AK13 run on Ba3W2O9 in R-3c, Ir substituting for W, 1 in 4 finished: net spin moment of the cell = 3 μB, largest spin moment on one atom = 1.528 μB
r2SCAN run on Ba₂ZnO₃ in C2/c, O-site C (C_O) (site 1 of 4), substitution level 1/12 finished: net spin moment of the cell = 2 μB, largest spin moment on one atom = 1.038 μB
r2SCAN+D3(BJ) run on Na2ScSbSe4 in P2/m, Sn substituting for Sb, 1 in 4 (remark: doubtful) finished: net spin moment of the cell = 0.334 μB, largest spin moment on one atom = 0.066 μB
LDA run on CaGa2O4 in Fd-3m, neutral Ca vacancy, 28-atom cell finished: net spin moment of the cell = 2 μB, largest spin moment on one atom = 0.480 μB
PBEsol run on rutile SnO2 in P42/mnm, Co substituting for Sn, 1 in 8 finished: net spin moment of the cell = 0.999 μB, largest spin moment on one atom = 0.721 μB
SCAN run on CoNi₃Al₂ in P4mm, neutral antisite Al on the Ni sublattice (Al_Ni) (site 1 of 3), supercell of 24 atoms (remark: doubtful) finished: net spin moment of the cell = 6.537 μB
r2SCAN run on GaP, Ga-site Hf (Hf_Ga), substitution level 1/16 (remark: doubtful: the moment doesn't fit the electron count, so bands are partly filled on this k-mesh) finished: net spin moment of the cell = 0.852 μB, largest spin moment on one atom = 0.278 μB
LDA run on ZrSn₂S₆ in P-31m, S-site As (As_S), substitution level 1/18 finished: net spin moment of the cell = 0.946 μB, largest spin moment on one atom = 0.584 μB